DFT results

Al$_{2}$TeSe in P$\bar{6}$m2, #187 | DFT-HSE06 | computed E$_{g}$ (direct): 1.96 eV | computed band gap with SOC: 1.46 eV